Within PBEsol, VN$_4$ in P$\bar{1}$ (remark: not the ground state) is found to have a near-Fermi-level density of states (DOS, window half-width ≈ 0.2 eV) of 0.315 states/eV per atom, a spin polarization near E$_F$ of 19.32 % and a largest atomic spin magnetic moment of 1.099 μB. Within PET-OMat-S (machine-learned potential), Sn$_2$CaTe$_3$ in P$\bar{3}$m1 (remark: without LO-TO splitting) is found to have a highest phonon wavenumber at q = 0 (without LO–TO splitting) of 174 cm⁻¹. AlSn in P-6m2 was studied in MACE-MPA-0 (machine-learned potential), where its ΔE$_f$ equals 0.1 eV per atom. Within MVS, Hg$_7$O$_3$Cl$_2$ in Pbcm is found to have a computed minimum direct band gap of 1.395 eV. Within OFR2, Na$_2$CsP in Fm$\bar{3}$m is found to have a m$_e$* of 0.34 m0. Within HSE06, Nb$_2$N in P4$_2$/mnm is found to have a near-Fermi-level density of states (DOS, window half-width ≈ 0.2 eV) of 0.549 states/eV per atom. Within r²SCAN, V$_2$BiF$_9$ in P321 is found to have a magnetic moment of 0.3 μB/atom. Within CHGNet 0.3.0 (machine-learned potential), WAs in Pnma ((001) in-plane biaxial strain of +3%) is found to have an average volume per atom of 17 Å3/atom. Ti3SiB in Cmcm (on the lattice of Ti3SiC) was studied in r²SCAN, where its computed electronic band gap equals 0.0 eV. Within SOGGA11, Sn$_2$MoNb$_5$ in P$\bar{4}$m2 ((001) in-plane biaxial strain of -2%) is found to have a near-Fermi-level density of states (DOS, window half-width ≈ 0.2 eV) of 0.890 states/eV per atom, an E$_{strain}$ of 14.73 meV atom⁻¹ and a mean biaxial stress (tension positive) of -6.353 GPa. Ni$_6$Sc$_2$B in Fm$\bar{3}$m was studied in HSE06, where its computed electronic band gap equals 0.0 eV. WZr$_6$Sb$_2$ in P$\bar{6}$2m was studied in PET-OMat-S (machine-learned potential), where its lowest zone-center optical phonon frequency (negative if imaginary) equals 66.19 cm⁻¹. Within SevenNet-l3i5 (machine-learned potential), Ca$_4$SbBr$_5$ in C2/m (remark: without LO-TO splitting) is found to have a highest phonon wavenumber at q = 0 (without LO–TO splitting) of 201 cm⁻¹. GaAlSTeSe in P1 (-1.5% biaxial strain in the (100) plane) was studied in SevenNet-0+D3(BJ) (machine-learned potential), where its average volume per atom equals 25 Å3/atom. Sn2PbCdTe4 in Cmmm was studied in HSE06, where its computed electronic band gap equals 0.0 eV. Sn$_4$Cu$_3$Au in C2/m was studied in PBEsol, where its ΔE$_f$ equals -0.1 eV per atom. Within PBEsol, SbSO in I4/mmm (at 6 GPa) is found to have an average volume per atom of 16 Å3/atom. AlIn$_3$N$_3$As in Pm was studied in PET-OMat-S+D3(BJ) (machine-learned potential), where its average volume per atom equals 17 Å3/atom. CuPdCa$_2$P$_2$ in P$\bar{6}$m2 was studied in HSE06, where its computed electronic band gap equals 0.0 eV. Within PBEsol, GaBiSeO$_6$ in P312 is found to have a hole conductivity effective mass (directional harmonic mean) of 0.578 m0, a Hill shear modulus of 67.78 GPa, a Young's modulus (Voigt–Reuss–Hill average) of 176.9 GPa, a c$_{11}$ of 277.8 GPa, a c$_{12}$ of 132.3 GPa and a c$_{13}$ of 95.04 GPa. Ge$_2$Nb$_2$O$_7$ in C2/m was studied in PBEsol, where its computed electronic band gap equals 1.7 eV. An atomically thin sheet of InSiTe$_3$ (biaxial strain ε$_∥$ = +1.5%) was studied in r²SCAN, where its EA equals 4.5 eV. Within r²SCAN, Pd3Zn2In in P4/mmm is found to have an average volume per atom of 15 Å3/atom. Within PBEsol, Ni$_2$Fe$_2$Co$_3$Mn in P$\bar{4}$m2 (same cell size and shape as MnCo$_3$Pt$_2$Ni$_2$) is found to have an average distance from each atom to its closest neighbor of 2.516 Å and an average nearest-neighbor distance at the 12-coordinate Fe site of 2.567 Å.